Crystal	Symmetry	System	Theory	Remark	Result
Hf6InSb	Pm-3	Sn substituting for Sb, 1 in 4	HSE06 hybrid DFT	doubtful: it includes the strain energy of another functional's geometry	substitutional energy 0.25 eV
MoVSn<sub>2</sub>S<sub>8</sub>	No. 156	-	HISS	-	max. atomic spin moment m<sub>s</sub> 1.407 μ_B
ordered In<sub>0.6</sub>Al<sub>0.4</sub>P	No. 12	Si<sub>Al</sub> center, 1 in 6	r2SCAN meta-GGA	doubtful: the cells may differ in a second way, such as a distortion that only some of them made, so their differences needn't come from the stated change	cell length a 12.60 angstrom; b-axis lattice constant 3.739 angstrom; c-axis length 9.470 angstrom; average bond length at the dopant site (6 nearest neighbors) 2.640 angstrom; lattice volume change on a per-atom basis 3.243 %
(1 1 0) TaPd<sub>5</sub>Al<sub>4</sub> surface	No. 123	4.2 Å film	r2SCAN meta-GGA	-	γ<sub>surf</sub> 1.57 J/m^2